First-principles data

Q: What does rev-vdW-DF2 give for bond cleavage in adsorbed SiHCl2 yielding SiCl2* + H* on the Mo/Si termination of tetragonal MoSi2(110)?
A: The Si-H bond length in the transition state (breaking bond) is 2.56 Å, the rigid-slab imaginary frequency at the first-order saddle point, given as a positive number is 204 1/cm, the Bader charge on the adsorbate in the transition state (net) is -0.54 e and the ZPE correction to the forward barrier is -0.07 eV.

Task: estimate the rev-vdW-DF2 result for the reaction SiH3N(CH3)2* → SiH2N(CH3)2* + H* on Si-terminated C54-TiSi2(111).
Answer: Si-H bond length in the transition state (breaking bond) 1.74 Å, rigid-slab imaginary frequency at the first-order saddle point, given as a positive number 261 1/cm, Bader charge on the adsorbate in the transition state (net) -0.52 e and ZPE correction to the forward barrier -0.02 eV

Task: estimate the rev-vdW-DF2 result for the surface reaction SiH3N(CH3)2_ads → SiH2N(CH3)2_ads + H_ads on single-crystal Mo(111) (remark: it probably has a faster way to split).
Answer: Si-H bond length in the transition state (breaking bond) 2.13 Å, rigid-slab imaginary frequency at the first-order saddle point, given as a positive number 324 1/cm, Bader charge on the adsorbate in the transition state (net) -0.70 e and ZPE correction to the forward barrier -0.03 eV

Q: What does rev-vdW-DF2 give for SiH2CH3* → SiHCH3* + H* on the Si-terminated TaSi2(10-12) surface (remark: further bonds break past the saddle)?
A: The Si-H bond length in the transition state (breaking bond) is 2.09 Å, the rigid-slab imaginary frequency at the first-order saddle point, given as a positive number is 348 1/cm, the Bader charge on the adsorbate in the transition state (net) is -0.59 e and the ZPE correction to the forward barrier is -0.07 eV.